Within rev-vdW-DF2//r²SCAN+rVV10, the reaction [C2H6N]* + Ru(cymene)(chd) → [C2H6N]Ru(cymene)* + chd (Ru(cymene)(chd) = (1,3-cyclohexadiene)(p-cymene)ruthenium) at a full inhibitor layer of bis(dimethylamino)dimethylsilane (bound by SiMe2(NMe2)2 → SiC4H12N* + C2H6N*; 1.1 per nm²), less one molecule per cell, on bare TiN(100) surface (lateral cell area: 1.78 nm²) (remark: not checked against measurements; from a constrained structure, not a true saddle; its electronic state is in doubt) is found to have a transition-state energy relative to the separated reactants of 2.83 eV and an activation barrier from the adsorbed state of 3.95 eV.